Calculated properties

According to ωB97X-D3(BJ), gaseous Ru(EtCp)(CO)2⁺ (singlet, rearranged, cation of: dicarbonyl(ethylcyclopentadienyl)ruthenium) has a stockholder (Hirshfeld) charge on Ru of 0.39 e. According to r2SCAN+rVV10, parallel bilayer GaS with AbbA BccB stacking (sites lettered from the bottom, anions in capitals, doped by two symmetric gates, carriers at 300 K, atoms held fixed) (remark: not checked against measurements) has a fraction of the doped electrons in layer 1 from the bottom at n = 0.3×10¹³ cm⁻² of 0.49, a fraction of the doped electrons in layer 2 from the bottom at n = 0.3×10¹³ cm⁻² of 0.51, a fraction of the doped electrons in layer 1 from the bottom at n = 1×10¹³ cm⁻² of 0.49, a fraction of the doped electrons in layer 2 from the bottom at n = 1×10¹³ cm⁻² of 0.51, a fraction of the doped electrons in layer 1 from the bottom at n = 3×10¹³ cm⁻² of 0.49 and a fraction of the doped electrons in layer 2 from the bottom at n = 3×10¹³ cm⁻² of 0.51.